Simulation summary

CHC(C)OH on Ir(100); rev-vdW-DF2 (remark: this method missed its lab check); formation energy E_f with respect to gaseous CH4, H2O and H2: 2.98 eV
HCOO* on CO-precovered Ru(0001), 5.9 CO nm⁻², lateral cell area: 1.02 nm²; r2SCAN+rVV10//rev-vdW-DF2 (remark: the same calculation in rev-vdW-DF2 missed its lab check on clean surfaces); formation energy E_f with respect to gaseous H2O, CH4 and H2: 0.71 eV; ΔE_ads relative to the clean surface (positive = weaker adsorption): -0.02 eV
interstitial H near the Al2O3/Al0.25Ga0.75N(0001) interface, 5.1 Å deep in amorphous Al2O3, from the Ga-face Al0.25Ga0.75N(0001) interface (no. 1), bonded to 1 O (charge +1) or 2 Al (charge -1), EF at the Al0.25Ga0.75N valence-band edge, referred to H2 molecules; r²SCAN (remark: one site in one model; its depth differs with its charge; not checked against measurements); defect formation energy in charge state -1: 3.13 eV
CHCHCCO adsorbed on Rh(100); rev-vdW-DF2 (remark: this method missed its lab check); formation energy E_f with respect to gaseous CH4, H2O and H2: 4.13 eV
atomic Al adsorbed on Al/Co-terminated CoAl(110) precovered with 6.6 O per nm², lateral cell area: 0.91 nm²; r2SCAN+rVV10//rev-vdW-DF2 (remark: the same calculation in rev-vdW-DF2 missed its lab check on clean surfaces; the energy of spin polarization is rev-vdW-DF2's; the slab's lower magnetic state isn't used); formation energy relative to the Al bulk phase: -0.80 eV; ΔE_ads relative to the clean surface (positive = weaker adsorption): -0.26 eV
CH3N(CH2)CH2 adsorbate on NiAl(100), Al-terminated; optB88-vdW//rev-vdW-DF2 (remark: the same calculation in rev-vdW-DF2 missed its lab check); formation energy E_f with respect to gaseous CH4, NH3 and H2: 0.99 eV
fluorine substituting for oxygen in amorphous InGaZnO4 with a low density of 4.75 g/cm³, EF = EC, relative to ½F2 and ½O2, O site bonded in the pristine host to Zn at 1.95, 2.00 and 2.05 Å and In at 2.06 Å; HISS (remark: a learned potential made the glass; not checked against measurements; one site in one model); formation energy in charge state +1: -0.82 eV
an As vacancy near the interface of Al2O3 on In0.5Ga0.5As(110), 3.1 Å into the In0.5Ga0.5As from interface 1, the upper (110) face of In0.5Ga0.5As against Al2O3, at a site bonded to 2 Ga + 2 In, Fermi level at the VBM of In0.5Ga0.5As, against grey As; HSE06 (remark: one site in one model; includes a wider rearrangement of the stack; not checked against measurements); defect formation energy in charge state 0: 1.79 eV
Hf-on-Si substitution near the interface between an orthorhombic Hf0.5Zr0.5O2(100) overlayer and amorphous SiO2, 1.2 Å into the amorphous SiO2 from interface 2, at a site bonded to 4 O, Fermi level at the VBM of orthorhombic Hf0.5Zr0.5O2, against hcp Hf and Si; HISS (remark: one site in one model; its rebonding leaves an atom further out short of a bond; a hybrid's energy for a metal is a doubtful reference; not checked against measurements); defect formation energy in charge state +2: -5.04 eV; defect formation energy in charge state +1: -3.04 eV
H adatom on the Si-terminated (011) facet of PtSi, with lattice parameters b < a < c and 3.8 CH2CHCH2 per nm² preadsorbed, lateral cell area: 1.58 nm²; RPBE//rev-vdW-DF2 (remark: the same calculation in rev-vdW-DF2 missed its lab check on clean surfaces); formation energy relative to H2(g): -0.40 eV; ΔE_ads relative to the clean surface (positive = weaker adsorption): 0.19 eV
SiHCl2 adsorbed on Ni/Si-terminated NiSi(111) precovered with 1.7 CH2CHCH2 per nm², 1.16 nm² cell; rev-vdW-DF2 (remark: this method missed its lab check on clean surfaces); formation energy E_f with respect to gaseous HCl, SiH4 and H2: -2.71 eV; ΔE_ads relative to the clean surface (positive = weaker adsorption): -0.06 eV
SiI2CH3 adsorbate on the Si termination of HfSi(210) (axis convention b < c < a); RPBE//rev-vdW-DF2 (remark: the same calculation in rev-vdW-DF2 missed its lab check); formation energy relative to CH4(g), SiH4(g), HI(g) and H2(g): -1.99 eV
Al(N(CH3)2)Br adsorbed on Al-terminated D023-ZrAl3(110); r2SCAN+rVV10//rev-vdW-DF2 (remark: the same calculation in rev-vdW-DF2 missed its lab check); formation energy referenced to solid Al and gas-phase HBr, CH4, NH3 and H2: -1.32 eV
CH3CH adsorbed on Al-terminated Ni2Al3(10-11); r2SCAN+rVV10//rev-vdW-DF2 (remark: the same calculation in rev-vdW-DF2 missed its lab check); reaction energy of formation from gaseous CH4 and gaseous H2: 1.09 eV
oxygen vacancy near the a-SiO2/β-Ga2O3(-201) interface, 2.9 Å into the β-Ga2O3 from interface 1, at a site bonded to 4 Ga, Fermi level at the VBM of β-Ga2O3, against O2 molecules; HISS (remark: one site in one model; not converged with the cell's size; not checked against measurements); defect formation energy in charge state +2: -2.38 eV; defect formation energy in charge state -2: 13.89 eV
CH3CH2CHC adsorbed on Al/Cu-terminated η2-CuAl(001) (axes b < c < a); r2SCAN+rVV10//rev-vdW-DF2 (remark: the same calculation in rev-vdW-DF2 missed its lab check); reaction energy of formation from gaseous CH4 and gaseous H2: 4.38 eV
CoCl adsorbed on Co/Si-terminated CoSi(100) precovered with 13.7 Si per nm², 1.17 nm² cell; optB88-vdW//rev-vdW-DF2 (remark: the same calculation in rev-vdW-DF2 missed its lab check on clean surfaces; the surface itself rearranges; the layer rearranges into a higher form than its reference, and a lower one may exist); ΔEf (vs. Co(s), HCl(g), H2(g)): -1.55 eV; ΔE_ads relative to the clean surface (positive = weaker adsorption): -0.64 eV
N replacing O near the interface of an amorphous SiO2 layer on amorphous InGaZnO4, 6.5 Å into the amorphous InGaZnO4 from interface 1, at a site bonded to 1 Ga + 1 In + 1 Zn, Fermi level at the VBM of amorphous InGaZnO4, against N2 molecules and O2 molecules; r²SCAN (remark: one site in one model; not checked against measurements); defect formation energy in charge state +2: 2.11 eV; defect formation energy in charge state 0: 4.61 eV; defect formation energy in charge state -1: 5.53 eV
adsorbed H on SiCl-precovered (3.8 nm⁻²) Ni-terminated δ-Ni2Si(100) (cell axes ordered b < a < c), lateral cell area: 1.05 nm²; RPBE//rev-vdW-DF2 (remark: the same calculation in rev-vdW-DF2 missed its lab check on clean surfaces); formation energy relative to H2(g): -0.20 eV; ΔE_ads relative to the clean surface (positive = weaker adsorption): -0.02 eV
Al(C2H5)Cl adsorbed on Al/Ru-terminated RuAl(110); optB88-vdW//rev-vdW-DF2 (remark: the same calculation in rev-vdW-DF2 missed its lab check); energy of formation from Al(s), CH4(g), HCl(g) and H2(g): -1.76 eV
COOH on Br-precovered Mo(321) (6.3 Br/nm²), lateral cell area: 1.11 nm²; rev-vdW-DF2 (remark: this method missed its lab check on clean surfaces); formation energy E_f with respect to gaseous H2O, CH4 and H2: 1.12 eV; ΔE_ads relative to the clean surface (positive = weaker adsorption): 0.75 eV
SiH3SiH2 adsorbed on the Si-terminated Mo3Si(110) surface pre-covered by 5.9 I nm⁻², lateral cell area: 1.35 nm²; optB88-vdW//rev-vdW-DF2 (remark: the same calculation in rev-vdW-DF2 missed its lab check on clean surfaces); reaction energy of formation from gaseous SiH4 and gaseous H2: 0.14 eV